Simulation summary

## V5Ta5Ge6 (Amm2, no. 38), tin dopant on a germanium site (site 2 of 4), 1-in-12 replacement
LDA results
remark: doubtful: it includes the strain energy of another functional's geometry
ΔE_sub: 1.60 eV

## β-tungsten diphosphide
r²SCAN+rVV10 results
average DOS within approximately ±0.4 eV of the Fermi level: 0.168 states/eV per atom

## Nb3Si2 (P4/mbm, no. 127), rhodium dopant on a silicon site, 1-in-12 replacement
MN15-L results
average DOS within approximately ±0.4 eV of the Fermi level: 0.501 states/eV per atom

## Cu5AgNi (I4mm, no. 107)
EAM (force field) results
GH: 34.20 GPa
VRH Young's modulus: 93.37 GPa
elastic constant C11: 161.0 GPa
elastic constant C12: 62.66 GPa
elastic constant C13: 111.1 GPa
elastic constant C33: 175.0 GPa

## Mo2S2SeTe (Pm), sheet, 1 layer
TASK results
remark: doubtful
IP: 5.08 eV

## Zn4Cu3Au (P4/mmm, no. 123), neutral copper-on-gold antisite defect, 32-atom simulation cell
r²SCAN results
average DOS within approximately ±0.4 eV of the Fermi level: 0.247 states/eV per atom

## Sc5Al3N8 (R-3m), C substituting for N (site 3 of 4), 4.17% C
GGA-PBEsol results
remark: doubtful
total magnetization of the cell: 0.103 μ_B
largest atomic spin magnetic moment: 0.033 μ_B

## bixbyite In2O3 (Ia-3), Cr substituting for In (site 1 of 2), 1 in 16
DSH results
calculated electronic gap between occupied and empty levels: 3.744 eV
total magnetization of the cell: 3 μ_B
largest atomic spin magnetic moment: 2.729 μ_B

## VWTa2S8 (P-6m2, no. 187), phosphorus dopant on a sulfur site (site 4 of 4), 1-in-24 replacement
r²SCAN+D3(BJ) results
remark: doubtful
spin polarization near EF: -4.39 %
total magnetization of the cell: 3.787 μ_B

## In2Cu2SiS6 (Cc, no. 9), neutral indium vacancy (site 1 of 2), 44-atom simulation cell
r²SCAN results
avg. 1NN radial relaxation around the defect (+ outward, − inward): 0.084 Å
maximum change in position of a host atom: 1.193 Å

## GaPdY2 (P4/mmm, no. 123), germanium dopant on a gallium site, 1-in-8 replacement
PET-OMat-S (machine-learned potential) results
ΔE_sub: -0.20 eV

## SnAl2Te (I-42d, no. 122)
BEEF-vdW results
incompressibility: 39 GPa

## Ag4YMg8 (C2/m, no. 12), cadmium dopant on a magnesium site (12-fold site), 1-in-16 replacement
rev-vdW-DF2 results
average DOS within approximately ±0.4 eV of the Fermi level: 0.494 states/eV per atom

## Pb2AlNaO6 (R3, no. 146), neutral lead vacancy (site 1 of 2), 40-atom simulation cell
HLE17 results
total magnetization of the cell: 4.005 μ_B
largest atomic spin magnetic moment: 0.687 μ_B

## Zn2Hg3Mg2SbTe6 (P1, no. 1), middle impurity pair
HSE results
remark: doubtful: it includes the strain energy of another functional's geometry
pairwise interaction energy ΔE_int (positive = repulsive): 0.131 eV

## Nb7BaO9 (P4/mmm, no. 123)
rev-vdW-DF2 results
average DOS within approximately ±0.4 eV of the Fermi level: 0.293 states/eV per atom

## NiNb5 (Cmmm, no. 65)
HSE results
average DOS within approximately ±0.2 eV of the Fermi level: 0.744 states/eV per atom

## InGaP2 (Cm), (010) surface, 8.0 Å film
HSE results
calculated energy band gap: 1.96 eV
experimental value: bulk Ga0.5In0.5P (alloy, F-43m): band gap 1.9 eV (298 K, direct, random alloy (disordered Ga/In))

## SnCo2Fe3MnSi (P-4m2, no. 115)
HSE results
remark: doubtful: the cell isn't fully relaxed
cell volume per atom: 13.0 A^3/atom

## CoLiRb2Cl6 (P-3m1, no. 164), (11-20) surface, slab thickness = 6.8 Å
r²SCAN+rVV10 results
EA: 4.53 eV

## Mo6Ta5Zr (Immm, no. 71), (001) surface, slab thickness = 13.6 Å
r²SCAN results
WF: 4.74 eV

## ZnPd3Sr2Si4 (P-4m2, no. 115)
LAK results
formation energy from the elements: -0.49 eV/atom

## Ni4IrSc5 (P4/mmm, no. 123)
r²SCAN+rVV10 results
average DOS within approximately ±0.2 eV of the Fermi level: 0.569 states/eV per atom

## sudovikovite (platinum diselenide), two-dimensional structure, 2 layers thick
LDA results
cleaving energy: 0.42 J m-2